Q: What does MS-B86bl give for the Nb-Pt-Cu compound Nb5Pt4Cu [#123]?
A: The electronic density of states near the Fermi level (within about 0.4 eV) is 0.703 states/eV per atom.

Q: What does r2SCAN give for an Al-on-Mg substitution (Al_Mg) in MgIn2GeN4 [#121] (1 of 5 replaced)?
A: The lattice parameter a is 4.795 Å, the c-axis lattice parameter is 9.431 Å, the average distance from the dopant site to its 4 nearest neighbors is 1.945 Å and the change in cell volume per atom is -0.322 %.

Task: estimate the vdW-DF2 result for the Sr-Ga compound SrGa5 [#191].
Answer: calculated electronic band gap 0.00 eV

Q: What does PBEsol give for a Mg-on-Ca substitution (Mg_Ca) in calcium ruthenium phosphide CaRu2P2 [#139] (1 of 5 replaced)?
A: The energy of substitution is 1.40 eV.

Task: estimate the LDA result for a Ge-on-In substitution (Ge_In) (site 1 of 4) in In4Al3P6As [#160] (1 of 12 replaced) (remark: doubtful).
Answer: net magnetic moment of the simulation cell (spin only) 0.000 Bohr magnetons and largest local magnetic moment (spin contribution) 0.000 Bohr magnetons

Q: What does AM05 give for the (010) surface of scandium indium aluminum nitride Sc2InAl2N5 [#44] (8.8 Å thick) (remark: doubtful: it includes the strain energy of another functional's geometry)?
A: The surface energy per unit area is 1.08 J/m^2.

Q: What does r2SCAN give for a neutral Sb-on-In antisite in InAu2Sb [P-6m2] (32-atom cell, from the pure elements) (remark: doubtful)?
A: The defect formation enthalpy ΔH_f is 0.82 eV.

Task: estimate the r2SCAN result for a (10-10) film of Ca6PdBi2 (about 7 Å thick (on the ordered crystal's own axes)).
Answer: electron work function 2.93 eV

Task: estimate the PET-OMAD-S (machine-learned potential) result for Zr3TaC2N2 [#166].
Answer: C44 181.8 GPa, isotropic Poisson ratio (VRH) 0.254, isotropic aggregate V_P 7.013 km/s, transverse sound velocity v_t of the polycrystalline aggregate 4.025 km/s and θ_D from the mean sound velocity 585.0 K

Q: What does HSE06 give for the (100) surface of V-Pd compound V5Pd7 [#12] (8.1 Å thick) (remark: doubtful: the cells may be in different spin or electronic states, so their differences needn't come from the stated change)?
A: The electron work function is 4.37 eV.

Q: What does r²SCAN+SOC give for the In-Ga-Sn compound In5Ga2Sn4 [#12]?
A: The electronic density of states near the Fermi level (within about 0.4 eV) is 0.439 states/eV per atom.

Task: estimate the SOGGA result for Ga substituting for Al (13-fold site) in Ti6Ir7Al16 [Fm-3m] (1 in 16).
Answer: energy of substitution 0.49 eV